Computed values

We ran r2SCAN on the Cl interstitial in CuAu-I Ga$_{0.5}$Al$_{0.5}$As (alloy with an ordered atomic arrangement) and found that its d$_{NN}$(Cl–Al) at q = +1 is 2.20 Å and its d$_{NN}$(Cl–Al) at q = -1 is 2.30 Å.

We ran r2SCAN on a Cl dopant on a N site in ordered In$_{0.125}$Al$_{0.875}$N in #8 (ordered-alloy cell, site 2a, Al coordination number 4, mean interatomic distance to these Al atoms 1.94 Å) (remark: this charge state isn't settled) and found that its d$_{NN}$(Cl–Al) at q = +1 is 2.34 Å and its Δr(Cl) from the lattice site, q = +1 is 0.08 Å.

When the Cl interstitial in aluminium antimonide in #216 is calculated with HSE06, the d$_{NN}$(Cl–Al) at q = +1 is 2.19 Å.

We ran r2SCAN on Cl on N's site in YAl3N4 in Cm (an ordered alloy, on the 2a site with 4 Al neighbours at a mean 2.02 Å) and found that its d$_{NN}$(Cl–Al) at q = +2 is 2.40 Å and its Δr(Cl) from the lattice site, q = +2 is 0.03 Å.